LiCl [P42/mnm], (001) surface, 11.8 Å film by LDA => computed smallest direct gap 5.532 eV; vs measured: bulk LiCl (NaCl structure, Fm-3m): band gap = 9.4 eV
orthorhombic Pt2Ti [Immm], (010) surface, 5.7 Å film by HSE06 => density of states within about 0.2 eV of the Fermi level 0.591 states/eV per atom
tetragonal Al2CoCu2 [I4mm], Ni_Co defect, 1 in 5 by r2SCAN+rVV10 => density of states within about 0.4 eV of the Fermi level 0.372 states/eV per atom, spin polarisation near the Fermi level -16.54 %, net spin moment of the cell 3.786 μB, largest spin moment on one atom 1.087 μB
tetragonal Al2GaN3 [I-4m2], Ga_N^{0} defect (next to 2 Al and 2 Ga), 54-atom cell by HLE16 => net spin moment of the cell 1.999 μB, largest spin moment on one atom 0.636 μB
trigonal ordered CaAuAs0.5Sb0.5 [P3m1] by SevenNet-0 (machine-learned potential) => volume 24 Å³/atom
orthorhombic AsIn2Pd3 [Cmc2_1], (100) surface, 5.8 Å film by BEEF-vdW (remark: doubtful: it includes the strain energy of another functional's geometry) => surface energy 0.8 J/m2
SrBi2O6 [P-31m], Ru substituting for Bi, 1 in 6 by r²SCAN => net spin moment of the cell 3 μB
cubic Co2GaNb [Fm-3m], In_Ga defect, 1 in 8 by PBEsol+DMFT => largest lasting moment of a d shell in the paramagnet 0.586 μB, largest instantaneous moment of a d shell 1.701 μB
rhombohedral CrS2 [R3m] by HSE06+D3 => mean electron mass 0.99 m_e
Y4SeS2 [R-3m], (10-11) surface, 6.6 Å film by HSE06 (remark: doubtful: it includes the strain energy of another functional's geometry) => surface energy 1.1 J/m2
rhombohedral ordered Fe2Se1.5S1.5 [R32] by r²SCAN => net moment 1.1 μB/atom
tetragonal IrPt8 [I4/mmm], (110) surface, 11.7 Å film by PET-OMat-S (machine-learned potential) => surface energy 1.8 J/m2